PBEsol predicts that Ag8Al7Sn (R-3m, #166) (middle impurity pair) has a density of states within about 0.4 eV of the Fermi level of 0.298 states/eV per atom.

r2SCAN gives ordered La2Rh2In0.5Ga0.5 (C2/m, #12) (remark: doubtful: the cell and its end members may not have kept one structure) an energy of mixing from La2Rh2Ga and La2Rh2In in the Cmce structure of -1.276 meV/atom.

vdW-DF-C09 gives Y2HfO5 (Cmcm, #63) (remark: doubtful: it includes the strain energy of another functional's geometry) a formation energy of -3.80 eV per atom.

PBEsol gives a neutral N vacancy (site 5 of 5) in In4AlN5 (Cm) (30-atom cell, from the pure elements) a formation energy of 2.12 eV.